First-principles data

According to DFT (PBE), a neutral Ti vacancy in FeB-type TiSi [Pnma] (32-atom cell) has a mean outward NN displacement Δr around the defect of -0.090 angstrom and a largest atomic shift in the host crystal of 0.127 angstrom.